Computed values

Within LDA, Sr₂BaPbS₄ (P2/m) is found to have a formation enthalpy of -2.00 eV per atom.

CsRbZn₂Sb₂ (P-3m1) was studied in LDA, where its m_e* equals 0.03 m0.

Within PET-OMAD-S (machine-learned potential), Pb₂Si₃ (R-3m) (remark: without LO-TO splitting) is found to have a highest optical phonon frequency at Γ of 440 1/cm.

MgCdZn₄Te₆ (P3m1) was studied in SevenNet-0 (machine-learned potential) (remark: without LO-TO splitting), where its highest optical phonon frequency at Γ equals 265 1/cm.